1. tetradymite-type Hf2PTe2: DFT (r2SCAN) calculated density 8.32 g/cm³, energy above the convex hull of competing phases -1 meV atom⁻¹, cohesive energy E_c 5.30 eV per atom, Fermi-level density of states 0.29 per eV per atom
2. rhombohedral Al8La5 (space group R3m): DFT (r2SCAN) calculated density 4.75 g/cm³, energy above the convex hull of competing phases 121 meV atom⁻¹, cohesive energy E_c 4.12 eV per atom, Fermi-level density of states 0.61 per eV per atom
3. orthorhombic RhSn2Y (space group Cmcm): DFT (r2SCAN) calculated density 7.61 g/cm³, energy above the convex hull of competing phases 98 meV atom⁻¹, cohesive energy E_c 4.69 eV per atom, Fermi-level density of states 0.43 per eV per atom
4. monoclinic FeO8Tc2 (space group C2/m): r²SCAN+rVV10 calculated density 4.04 g/cm³, cohesive energy E_c 5.25 eV per atom, Fermi-level density of states 0.22 per eV per atom
5. monoclinic LiNiO2 (space group C2): r²SCAN+U+rVV10 calculated density 4.97 g/cm³, energy above the convex hull of competing phases 18 meV atom⁻¹; vs measured: LiNiO2 (layered, R-3m): density = 4.8 g/cm³ (theoretical (crystallographic) density)
6. rhombohedral Fe5LiO8 (space group R-3m): r²SCAN+U calculated density 4.75 g/cm³, energy above the convex hull of competing phases 15 meV atom⁻¹; vs measured: Li0.5Fe2.5O4 (P4332): density = 4.75 g/cm³ (ordered structure, x-ray)
7. cubic BaO3V: DFT (r2SCAN) calculated density 6.44 g/cm³, energy above the convex hull of competing phases 77 meV atom⁻¹, cohesive energy E_c 6.00 eV per atom
8. Ba5PdHgPb (space group Fmmm): DFT (r2SCAN) calculated density 6.15 g/cm³, cohesive energy E_c 2.75 eV per atom